| compound | space group | case | functional | remark | result |
|---|---|---|---|---|---|
| Cs<sub>2</sub>S<sub>2</sub>Se<sub>2</sub>Sn<sub>2</sub>Sr | C2/m, no. 12 | - | LDA | - | computed smallest direct gap 0.760 eV |
| Ca<sub>3</sub>O<sub>8</sub>Ta<sub>2</sub> | R-3m, no. 166 | - | GGA-PBEsol | - | ε(0) 35.6 |
| K<sub>2</sub>LiNaS<sub>2</sub> | P-4m2, no. 115 | - | rMGGAC | doubtful | m<sub>h</sub>* (harmonic average over directions) 1.520 m0 |
| F<sub>6</sub>KRh | R-3, no. 148 | under 20 GPa | MS0 | - | maximum local spin moment 1.191 μ_B |
| Al<sub>4</sub>NiPdRu<sub>4</sub> | Amm2, no. 38 | uniaxial strain ε = -1% along [001] | GGA-PBEsol | - | a-axis lattice constant 4.181 Å; b lattice parameter 4.183 Å; c-axis length 15.02 Å; density ρ 8.566 g/cm^3; average nearest-neighbor distance 2.542 Å; shortest center-to-vertex distance in the Al coordination polyhedron 2.519 Å |
| As<sub>3</sub>BIn<sub>3</sub>Sb | R3m, no. 160 | - | GAM | - | density of states within about 0.2 eV of the Fermi energy 0.038 states/eV per atom |
| Al<sub>2</sub>InPd<sub>9</sub> | Immm, no. 71 | - | GGA-PBEsol | - | density of states within about 0.4 eV of the Fermi energy 0.579 states/eV per atom; modulus of rigidity (Hill average) 50.24 GPa; Hill-averaged Young's modulus 138.1 GPa; largest normal-mode wavenumber at the simulation cell's Brillouin-zone center 239.4 cm-1; ν (Hill average) 0.375; polycrystalline longitudinal sound velocity 4.873 km s⁻¹ |
| MgLi5 | P-62m | on the lattice of MgSn5 | HSE | - | computed bandgap 0.00 eV |
| Cu3Au-type CrPt<sub>3</sub> | - | +0.75% equibiaxial strain in (001) | WC | - | computed bandgap 0.00 eV |
| CrFeCoPb | F-43m | - | GGA-PBEsol | - | volume per atom 13.4 Å³ per atom |
| BeCd<sub>3</sub>SeTe<sub>3</sub> | Cm, no. 8 | lattice fixed to that of BeZn<sub>3</sub>SeTe<sub>3</sub> | DD-PBE0 | - | computed bandgap 1.86 eV |
| InAlO$_2$Cl$_2$ | Pmm2 | - | rVV10 | without LO-TO splitting | highest phonon wavenumber at q = 0 (without LO–TO splitting) 700 cm-1 |